Simulation summary

With PBE, we obtain for Bi2AsPO8 in C2 an average of the 4 shortest interatomic distances from the Bi site of 2.352 Å. Calculations on Al5Bi2In3P2Sb4 in Cm with PBEsol yield an average of the 4 shortest interatomic distances from the Bi site of 2.749 Å.